[r²SCAN+rVV10] Si(110):H with one H on every atop site, band of the bend of SiH bonded to three Si (24 modes per cell), 1.3 nm² cell (remark: not checked against measurements; this method's intensities are noisy on Si and Ge, and weak ones by twofold or more): infrared intensity per cell for polarization perpendicular to the surface = 9.6 km/mol